According to r2SCAN+D3(BJ), a substitutional Al impurity at the Sn site in HfSnS4 in P-3m1 (16.7% Al-doped) has a lattice parameter a of 3.632 angstrom, a c of 22.98 angstrom, a mean dopant-site bond length (CN = 6) of 2.437 angstrom and a ΔV_atom/V_atom of -3.078 %.